When Mo dissolved in zirconium disilicide (ZrSi$_{2}$) (space group Cmcm, #63) (element-rich limits at μ$_{i}$ = μ$_{i}$(pure element) or where a vacancy formation energy reaches zero, other compounds neglected) is calculated with optB86b-vdW on r2SCAN geometries (remark: the same calculation in r2SCAN missed its lab check; this route is in doubt), the activation energy for Zr-vacancy-mediated diffusion at equilibrium under Zr-rich conditions, referenced to the most stable site is 9.08 eV and the activation energy for Zr-vacancy-mediated diffusion at equilibrium under Si-rich conditions, referenced to the most stable site is 5.74 eV.

We ran PBEsol on r2SCAN geometries on dissolved Sc in ZrB2 (space group P6/mmm) (rich limits set by the pure elements or spontaneous vacancies, ignoring other compounds) (remark: the same calculation in r2SCAN missed its lab check; may not be converged with the cell's size; this route is in doubt) and found that its activation energy for Zr-vacancy-mediated diffusion at equilibrium under Zr-rich conditions, referenced to the most stable site is 11.91 eV and its activation energy for Zr-vacancy-mediated diffusion at equilibrium under B-rich conditions, referenced to the most stable site is 8.67 eV.